{"formula": "GaInB3As5", "sg": "Cm", "xc": "GGA-PBEsol", "maximum zone-centre vibrational frequency of the computational cell [1/cm]": 636.1, "E_mix (ref. GaB₄As₅ and GaIn₄As₅, both Cm) [meV atom⁻¹]": 110.8}
{"formula": "Ti2Ta2Cr", "sg": "P-1", "xc": "MACE-MPA-0 (machine-learned potential)", "maximum zone-centre vibrational frequency of the computational cell [1/cm]": 228.7}
{"formula": "BLu", "sg": "P2₁/m", "xc": "PET-OMAD-S (machine-learned potential)", "maximum zone-centre vibrational frequency of the computational cell [1/cm]": 963.1}
{"formula": "CaGeSe₂", "sg": "R-3m", "xc": "r²SCAN", "maximum zone-centre vibrational frequency of the computational cell [1/cm]": 229.4}
{"formula": "NiPtZr₄", "sg": "P4/mmm", "xc": "EAM (force field)", "maximum zone-centre vibrational frequency of the computational cell [1/cm]": 224.6}
{"formula": "AsCaS₃", "sg": "R-3", "xc": "HSE06+D3", "maximum zone-centre vibrational frequency of the computational cell [1/cm]": 439.4}
{"formula": "HgSe₄Zn₃", "sg": "Amm2", "xc": "PET-MAD-S 1.6 (machine-learned potential)", "maximum zone-centre vibrational frequency of the computational cell [1/cm]": 217.9, "E_mix (ref. HgSe and ZnSe, both P42/mnm) [meV atom⁻¹]": 20.84}
{"formula": "CdCu₂S₃SiTe", "sg": "Cm", "xc": "HSE", "maximum zone-centre vibrational frequency of the computational cell [1/cm]": 499.5, "E_mix (ref. Cu₂CdSiS₄ and Cu₂CdSiTe₄, both I-42m) [meV atom⁻¹]": 34.19}
{"formula": "Al₂Fe", "sg": "Fmmm", "xc": "PET-OMat-S (machine-learned potential)", "maximum zone-centre vibrational frequency of the computational cell [1/cm]": 404.6}
{"formula": "BaF₆Fr₂Sr", "sg": "Fm-3m", "xc": "GGA-PBEsol", "maximum zone-centre vibrational frequency of the computational cell [1/cm]": 427.7}
{"formula": "Br₄Cs₂F₂KMo", "sg": "I4/mmm", "xc": "HSEsol", "maximum zone-centre vibrational frequency of the computational cell [1/cm]": 508.3, "maximum atom-resolved spin moment [μ_B]": 1.839}
{"formula": "Cl₄CoCs₂F₂", "sg": "I4/mmm", "xc": "PET-OMat-S (machine-learned potential)", "maximum zone-centre vibrational frequency of the computational cell [1/cm]": 544.5}
{"formula": "half-Heusler CuMgSb", "xc": "r²SCAN", "maximum zone-centre vibrational frequency of the computational cell [1/cm]": 230.9, "Poisson's ratio (Hill)": 0.252, "v_L (polycrystal) [km/s]": 4.789, "polycrystalline transverse sound velocity [km/s]": 2.757, "Debye temperature from elastic wave velocities [K]": 337.4}
{"formula": "AgCoSe₂", "sg": "C2/m", "xc": "GGA-PBEsol", "maximum zone-centre vibrational frequency of the computational cell [1/cm]": 307.9}
{"formula": "S₂Sb₂Te", "sg": "Cm", "xc": "HSE06+D3(BJ)", "maximum zone-centre vibrational frequency of the computational cell [1/cm]": 264.3}
{"formula": "FeRu₂Ta", "sg": "P4/mmm", "xc": "PET-OMat-S (machine-learned potential)", "maximum zone-centre vibrational frequency of the computational cell [1/cm]": 238.8}
{"formula": "TlInPd2F6", "sg": "Fm-3m", "xc": "r²SCAN", "maximum zone-centre vibrational frequency of the computational cell [1/cm]": 450.6, "E_mix (ref. TlPdF₃ and InPdF₃, both Pm-3m) [meV atom⁻¹]": -0.135}
{"formula": "Br₃InMg", "sg": "Pm-3m", "xc": "GAM", "maximum zone-centre vibrational frequency of the computational cell [1/cm]": 208.9}
{"formula": "Br₃CsIRb₃", "sg": "Amm2", "xc": "r²SCAN", "maximum zone-centre vibrational frequency of the computational cell [1/cm]": 94.23, "E_mix (ref. Rb₄Br₃I and Cs₄Br₃I, both Cmmm) [meV atom⁻¹]": 6.449}
{"formula": "Cs₄K₃RbTe₄", "sg": "P-43m", "xc": "r²SCAN", "maximum zone-centre vibrational frequency of the computational cell [1/cm]": 94.48, "E_mix (ref. CsRbTe and CsKTe, both F-43m) [meV atom⁻¹]": 0.343}
{"formula": "Hg₂Pb₂SeTe₃", "sg": "Fmm2", "xc": "GGA-PBEsol", "maximum zone-centre vibrational frequency of the computational cell [1/cm]": 152.0}
{"formula": "cubic SrRuO3", "sg": "Pm-3m", "xc": "MACE-MPA-0 (machine-learned potential)", "maximum zone-centre vibrational frequency of the computational cell [1/cm]": 670.6}
{"formula": "BiIn₂SbSn₂", "sg": "P-4m2", "xc": "r²SCAN", "remark": "doubtful: the cells may differ in a second way, such as a distortion that only some of them made, so their differences needn't come from the stated change", "maximum zone-centre vibrational frequency of the computational cell [1/cm]": 106.0}
{"formula": "AsB₂P", "sg": "Cm", "xc": "HISS", "maximum zone-centre vibrational frequency of the computational cell [1/cm]": 818.9, "E_mix (ref. BAs and BP, both P63mc) [meV atom⁻¹]": 16.33}
{"formula": "InScCu2", "sg": "Immm", "xc": "PET-OMat-S (machine-learned potential)", "maximum zone-centre vibrational frequency of the computational cell [1/cm]": 229.9}
{"formula": "As₄KRb₃Sr₄", "sg": "I4mm", "xc": "HSE", "maximum zone-centre vibrational frequency of the computational cell [1/cm]": 166.9}
{"formula": "CdHg₃Te₄", "sg": "I-42m", "xc": "PET-OMat-S (machine-learned potential)", "maximum zone-centre vibrational frequency of the computational cell [1/cm]": 136.1}
{"formula": "BiTeS", "sg": "P1", "xc": "r²SCAN", "maximum zone-centre vibrational frequency of the computational cell [1/cm]": 329.5}
{"formula": "CaCdF₄", "sg": "P4/mmm", "xc": "r²SCAN", "maximum zone-centre vibrational frequency of the computational cell [1/cm]": 404.1, "E_mix (ref. CaF₂ and CdF₂, both Fm-3m) [meV atom⁻¹]": 2.406}
{"formula": "Ba₂Bi₃", "sg": "C2/m", "xc": "PET-MAD-S 1.6 (machine-learned potential)", "maximum zone-centre vibrational frequency of the computational cell [1/cm]": 104.0}
{"formula": "Ca₆S₄SeTe", "sg": "C2", "xc": "HSE", "maximum zone-centre vibrational frequency of the computational cell [1/cm]": 269.3, "E_mix (ref. Ca₆SeTe₅ and Ca₆SeS₅, both C2/m) [meV atom⁻¹]": 32.37}
{"formula": "TeZn", "sg": "I4/m", "xc": "MACE-MPA-0 (machine-learned potential)", "maximum zone-centre vibrational frequency of the computational cell [1/cm]": 189.2}